Calculated properties

formula  symmetry  system  theory  Seebeck coefficient (1e+18 cm⁻³ doping, 900 K) [μV K⁻¹]  Seebeck coefficient (1e+19 cm⁻³ doping, 900 K) [μV K⁻¹]  Seebeck coefficient (1e+20 cm⁻³ doping, 900 K) [μV K⁻¹]  Seebeck coefficient (1e+21 cm⁻³ doping, 900 K) [μV K⁻¹]
TiSiO4  F-43m  electrons  r2SCAN + SOC  -852  -654  -455  -257